* AgFeP in P4/nmm, at 1.5 GPa: r²SCAN lattice constant a 3.730 Å, lattice parameter c 5.891 Å, D$_{calc}$ 7.889 g/cm³, ⟨d$_{NN}$⟩ 2.299 Å, average Ag-site bond length (18 nearest neighbors) 3.102 Å
* V6Ni3Pt in Amm2, at 8 GPa: PBEsol DOS within ~0.2 eV of E$_F$ 0.939 states/eV per atom